Computed values

## SiC [P63mc, hexagonal], substitutional V on the Si site at the Si-core 90° Shockley partial in the basal plane, 4H polytype, Burgers vector 1/3⟨1-100⟩, line along ⟨11-20⟩, glide plane (0001), core structure: glide set, with the single-period reconstruction, one defect per 12.3 Å of line
r²SCAN results
nearest-neighbour distance of V in the bulk, charge state 0: 1.96 Å
Lowdin charge of V, bulk defect in charge state 0: 1.13 e
local magnetic moment of V in the bulk host, charge state 0 (Hirshfeld partitioning): 0.92 Bohr magnetons
ΔV_rel (bulk, q = 0): 3.9 Å3